{"formula": "AgKTe", "sg": "#139", "xc": "GGA-PBE", "ΔH_f [eV atom⁻¹]": -0.57}